Computed values

compound, space group, system, theory, remark, result, measured
Al₂BAs₃, P3m1, "(11-20) facet, 7.6 Å thick", PBE, doubtful: it includes the strain energy of another functional's geometry, surface energy 0.50 J/m2, -
tellurium, P3₁21, "(0001) facet, 6.0 Å thick", r²SCAN, -, mean distance to the nearest neighbour 3.104 Å; distance between the film's outermost nuclei 3.259 Å; shortest distance between two atoms 3.104 Å, -
InGa₂AsSb₂, P3m1, "P_As, 1 of 4 replaced", PBEsol, -, density of states within about 0.4 eV of the Fermi level 0.102 states/eV per atom, -
diamond cubic silicon, -, "(001) facet, 13.6-Å-thick slab passivated with hydrogen", PBEsol, -, distance between the film's outermost nuclei other than H 12.18 Å; shortest distance between two atoms other than H 2.342 Å, -
InGa₃Sb₂As₂, Amm2, -, PET-OMat-S (machine-learned potential), -, volume 28.4 Å³/atom, -
α-quartz BeF2, P3121, "O substituting for F, 1 in 18", r²SCAN, -, net spin moment of the cell 1 μB; largest spin moment on one atom 0.747 μB, -
SnGe₂S₃, P3m1, -, PBE, -, calculated smallest direct gap 0.210 eV, -
YAl₅N₆, C2/m, -, PBE, -, shear modulus (Hill average) 144.7 GPa; Young's modulus (Hill average) 354.8 GPa; Poisson's ratio (Hill average) 0.226; longitudinal speed of sound in a polycrystal 9.589 km/s; transverse speed of sound in a polycrystal 5.703 km/s; elastic Debye temperature 885.2 K, -
HfSnS₄, C2/m, "sheet, thickness of 2 layers", LDA, -, electron affinity 6.53 eV, -
Al₄N₃P, P3m1, "Ge_P, 1 of 4 replaced", PBE+D3, -, density of states within about 0.4 eV of the Fermi level 0.117 states/eV per atom, -
Ti₃Hf₂C₂N₃, R3m, "Cl_N (site 1 of 3), dopant: Cl, 16.7%", PBEsol, -, lattice constant a 3.120 Å; lattice constant c 39.65 Å; mean distance from the doped site to its 6 nearest neighbours 2.709 Å; change in volume per atom 6.487 %, -
wurtzite aluminum arsenide, P6₃mc, -, r2SCAN0, -, calculated widest gap near the Fermi level 3.419 eV; calculated gap between filled and empty levels 3.419 eV, "AlAs (zinc blende, F-43m): band gap = 2.15 eV (300 K, indirect)"
monteponite (cadmium oxide), -, "(001) facet, 7.1 Å thick", HSE06, -, calculated smallest direct gap 2.429 eV, bulk CdO (Fm-3m): smallest direct gap = 2.28 eV
CdSbSe₃, -, sheet, PBE, -, calculated widest gap near the Fermi level 0.904 eV; calculated gap between filled and empty levels 0.904 eV, -
GaAlNAs, R3m, -, PBEsol, -, density of states within about 0.2 eV of the Fermi level 0.162 states/eV per atom; mean Fermi velocity 5.223 10⁵ m/s, -
MoO3-II, P21/m, "Ta substituting for Mo, 1 in 8", rev-vdW-DF2, -, lattice constant a 3.904 Å; lattice constant b 3.722 Å; lattice constant c 7.254 Å; mean distance from the doped site to its 4 nearest neighbours 1.926 Å; change in volume per atom 0.477 %, -